Calculations on the (001) facet of brannerite-type MgV2O6 with DFT (r2SCAN) yield a surface energy of 0.52 J m-2.